First-principles data

Crystal & Space group & System & Theory & Result \\
\hline
As2LaNi & P4/nmm & (001) biaxial strain, ε = -1% & r2SCAN & DOS near EF (about ±0.2 eV) 0.726 states/eV per atom; ΔE vs. the undeformed cell 1.336 meV/atom; average in-plane stress (tensile positive) -1.054 GPa \\
MoNi2Rh & P4/mmm & - & r2SCAN+SOC & DOS near EF (about ±0.2 eV) 0.857 states/eV per atom; maximum atom-resolved spin moment 0.648 Bohr magnetons; highest atom-resolved orbital moment mL in absolute value 0.025 Bohr magnetons \\
Na2FeRuO6 & R-3 & - & r2SCAN+SOC & DOS near EF (about ±0.2 eV) 0.448 states/eV per atom; maximum atom-resolved spin moment 2.781 Bohr magnetons; highest atom-resolved orbital moment mL in absolute value 0.038 Bohr magnetons \\
Mo6PbSn & Pm-3 & (001) biaxial strain, ε = +0.75% & PBEsol & DOS near EF (about ±0.2 eV) 0.592 states/eV per atom; ΔE vs. the undeformed cell 2.453 meV/atom; average in-plane stress (tensile positive) 3.220 GPa \\
NiAs-type niobium monosulfide & P6_3/mmc & +3% uniaxial strain parallel to [1-100] & r2SCAN & DOS near EF (about ±0.2 eV) 0.643 states/eV per atom; average electron speed at the Fermi level 5.429 10⁵ m/s; ΔE vs. the undeformed cell 7.201 meV/atom; uniaxial normal stress (compression negative) 4.942 GPa \\
γ''-NbNi3 & I4/mmm & -0.75% biaxial strain in the (001) plane & TM & DOS near EF (about ±0.2 eV) 0.416 states/eV per atom; average electron speed at the Fermi level 4.017 10⁵ m/s \\
CaGe2PdPt & I-4m2 & - & r2SCAN & DOS near EF (about ±0.2 eV) 0.499 states/eV per atom \\
MoSi4TiZr2 & Pm & - & LAK & DOS near EF (about ±0.2 eV) 0.462 states/eV per atom \\
As2B2GaSb & Imm2 & - & r2SCAN+rVV10 & DOS near EF (about ±0.2 eV) 0.081 states/eV per atom \\
LaWO4 & Cmmm & - & r2SCAN-L & DOS near EF (about ±0.2 eV) 0.419 states/eV per atom \\
Ag3Pt5 & Amm2 & - & r2SCAN & DOS near EF (about ±0.2 eV) 0.755 states/eV per atom \\
Ag5Si3 & C2/m & - & PBEsol & DOS near EF (about ±0.2 eV) 0.316 states/eV per atom \\
Mo3Ti & R-3m & - & PBEsol & DOS near EF (about ±0.2 eV) 0.804 states/eV per atom; average electron speed at the Fermi level 5.325 10⁵ m/s \\
Y3Pd2Mg & P4/mmm & on the lattice of Y3Pd2Al & HSE06 & DOS near EF (about ±0.2 eV) 0.680 states/eV per atom \\
CuGa4Rh5 & P4/mmm & keeping the Co5CuGa4 lattice & PBEsol & DOS near EF (about ±0.2 eV) 0.288 states/eV per atom \\
CoCrPPt4 & P4/mmm & keeping the CrPt4PdP lattice & r2SCAN & DOS near EF (about ±0.2 eV) 0.612 states/eV per atom; DOS spin polarization near EF 51.27 %; maximum atom-resolved spin moment 3.142 Bohr magnetons \\